Simulation summary

MS1 gives Hf2TaNbCr2N6 in C2 (remark: doubtful: it includes the strain energy of another functional's geometry) a ΔH_mix relative to HfNbCrN3 (C2/m) and HfTaCrN3 (C2/m) of -2.718 meV/atom.